With HSE06 ΔSCF on r2SCAN geometries, we obtain for an O atom (of a hydroxyl; neighbours Zn at 2.04 Å (which has 5 O), Ga at 2.17 Å (6 O), In at 2.32 Å (6 O); H at 0.986 Å; 0.99 Å from the defect) at interstitial H (charge +1; as a hydroxyl; nearest metals Zn at 2.2 Å, In at 2.6 Å, Ga at 2.7 Å, In at 2.8 Å and Ga at 2.9 Å) in glassy InGaZnO4 (remark: a learned potential made the glass; without the cell's charged background, about 0.2 eV higher per unit of positive charge) an O 1s core-level binding energy shift relative to the O average in the defect-free film of 1.19 eV.